Calculated properties

We ran LDA on YSe (yttrium monoselenide) in Fm-3m (lattice parameters set to YS values) and found that its K0 is 159 GPa. Experimentally, unstrained YSe (Fm-3m) has a bulk modulus of 82 GPa. When ZrGe4SiN8 in C2/m is calculated with rev-vdW-DF2, the harmonic mean of the directional hole effective masses is 0.357 m_e. When rocksalt hafnium(IV) carbide in Fm-3m (-1.5% equibiaxial strain in (110)) is calculated with PBE, the cell volume per atom is 12.3 Å^3/atom. When Ag2PbGeO4 in P-3m1 is calculated with LDA, the K0 is 108 GPa.